In the lab, GaP (F-43m) shows a smallest direct gap of 2.88 eV (0 K), a band gap of 2.24 eV (p-type) and a density of 4130 kg/m³ (cubic -43m).
Q: What does HSE06 give for 3C-GaP?
A: The calculated smallest valence-to-conduction band separation at the same k-point is 2.72 eV, the calculated band gap with SOC is 2.24 eV, the density ρ is 4.09 g/cc and the signed distance to the hull of all other phases (positive above) is -453 meV/atom.